zinc-blende GaP (F-43m), interstitial H, net spin 1 μB at charge 0 and 0 μB at charge -1, in a metastable form at charge -1 by HISS (remark: one charge is never the lowest (negative U); this method missed its lab check) -> charge-state transition level (0/-1) referenced to the VBM 1.90 eV, charge-state transition level (0/-1) under the CBM 0.64 eV